DFT results

Q: What does EAM (force field) give for the (100) surface plane of tetragonal Co3Ni in I4/mmm, #139 (3.5 Å thick)?
A: The specific surface energy is 2.09 J/m^2.

Task: estimate the r2SCAN result for a tin atom occupying an arsenic lattice site (site 3 of 4) in triclinic Ga4Al3As4Sb3 in P1, #1 (on 1 of 8 sublattice sites).
Answer: substitution energy 1.66 eV

Q: What does mBEEF give for a ruthenium atom occupying a molybdenum lattice site in hexagonal ZrMo2N3 in P63/mcm, #193 (on 1 of 12 sublattice sites)?
A: The density of electronic states g(E) within roughly 0.4 eV on either side of the Fermi level is 0.457 states/eV per atom.

Q: What does r2SCAN give for the (100) surface of Cs2RbMnO4 in Imm2 (6.3 Å film)?
A: The ionization energy is 2.95 eV.